DFT results

Formula; Case; Functional; Remark; Core-level Si 2p3/2 binding-energy shift (relative to Si bonded to 3 Cl and Si in gaseous Si2Cl6) [eV]; Initial-state part of the Si 2p3/2 shift (relative to Si bonded to 3 Cl and Si in gaseous Si2Cl6) [eV]; Final-state (screening) part of the Si 2p3/2 shift (relative to Si bonded to 3 Cl and Si in gaseous Si2Cl6) [eV]
bare α-Al2O3(0001); "Si atom (in Cl3Si; bonded to 3 Cl) of the adsorbed product of the step SiCl3* → SiCl2* + Cl* (earlier: Si2Cl6 dissociates at its bond to SiCl3; SiCl3 = trichlorosilyl), coverage 0.73 per nm²"; r²SCAN ΔSCF on r²SCAN+rVV10 geometries; "not checked against measurements; the product may have lower forms"; -2.04; -1.51; -0.53